First-principles data

According to r²SCAN, Cr₂Nb₈O₇ [I4/mmm] has a magnetic moment of 0.00 μB per atom.

At the r²SCAN level, Hf₂MnCo(102) surface [P4/mmm] shows a work function of 4.19 eV.

According to r2SCAN+rVV10, Cu2HgRuSe4 [R-3m] has a volume of 21.5 Å³ per atom.

At the r2SCAN+rVV10 level, AgGeSiTe₄ [P2/c] shows a density of 5.38 g/cm³, an energy above competing phases of 25 meV/atom and a cohesive energy of 3.20 eV/atom.

At the r²SCAN level, FeAuSi₂ [P4/mmm] shows a largest atomic moment of 1.41 μB, a magnetisation of 0.00 T, a size of the spin polarisation at Fermi level of 0.00 % and a lead of parallel spins over the best other order of -35 meV per magnetic atom.

At the r²SCAN level, AuAl [C2/m] shows a volume of 17.8 Å³ per atom.

According to r2SCAN+U, Cs₃Na₂Mn₂F₉ [I4/mmm] has a magnetic moment of 0.00 μB per atom.

According to r²SCAN, BaCuTiTe3 [Cmcm] has a formation energy of -1.06 eV per atom.

At the r²SCAN level, Ta₃Nb₆Mo [P2₁/m] shows a density of 11.19 g/cm³, an energy above competing phases of 22 meV/atom, a cohesive energy of 6.84 eV/atom and a states at Fermi level of 1.16 per eV per atom.

At the PBE0 level, lammerite (copper(II) arsenate) [P2₁/c] shows a largest atomic moment of 0.78 μB, a magnetisation of 0.00 T and a lead of parallel spins over the best other order of -6 meV per magnetic atom.

At the r²SCAN level, Sc₃N [P6₃/mmc] shows a magnetic moment of 0.45 μB per atom.

At the r²SCAN level, NaCa3Mn4Te8 [R-3m] shows a bulk modulus of 45 GPa.

According to r²SCAN, Sm16AsS15 [Pmmm] has a density of 6.70 g/cm³, an energy above competing phases of -1 meV/atom and a states at Fermi level of 0.47 per eV per atom.

At the r2SCAN+rVV10 level, Cu₂VS₂ [P1̄] (remark: the magnetic order is undecided) shows a largest atomic moment of 1.77 μB, a magnetisation of 0.29 T and a size of the spin polarisation at Fermi level of 60 %.

According to r²SCAN, Zr4CoPd4Sn4 [P-43m] has a bulk modulus of 132 GPa.

According to r²SCAN, HgMnS₂ [I4̄2d] has a largest atomic moment of 4.13 μB, a magnetisation of 0.00 T and a lead of parallel spins over the best other order of -99 meV per magnetic atom.